clean TiN(100) surface, surface Ti atom (bonded to 5 N, and to N of the adsorbate; level with the adsorbate-free surface's top heavy atom; one of 2 alike) beside the adsorbed product of the step HfCp(NMe2)3 → Hf(C5H5)(NMe2)2* + NMe2*, coverage = 0.86/nm2
functional: RPBE ΔSCF on r²SCAN+rVV10 geometries
remark: its lab check passed, but had no case like this; the program warned about the relaxation's electronic state; its calibration, in a metal, may not carry over; the product may have lower forms
Ti 2p3/2 binding energy (referenced to the Fermi level, calibrated to one measured line): 454.73 eV